zirconium disulfide (space group Fd-3m), temp. 600 K | DFT-r2SCAN | heat-carrier mean free path (median) 24 nm | thermal-conductivity-weighted median phonon group velocity 2.7 km/s | median τph (heat carriers) 8.2 ps
Ca1 Se3 Sr2 (space group Immm), temp. 600 K | r2SCAN+rVV10 | heat-carrier mean free path (median) 16 nm | thermal-conductivity-weighted median phonon group velocity 2.2 km/s | median τph (heat carriers) 7.1 ps
O4 Ta1 V1 (space group P2/c), temp. 600 K | r2SCAN+U | heat-carrier mean free path (median) 25 nm | thermal-conductivity-weighted median phonon group velocity 3.0 km/s | median τph (heat carriers) 6.2 ps
CaPtTeO6 (space group P312), at 300 K | DFT-r2SCAN | heat-carrier mean free path (median) 47 nm | thermal-conductivity-weighted median phonon group velocity 2.8 km/s | median τph (heat carriers) 16 ps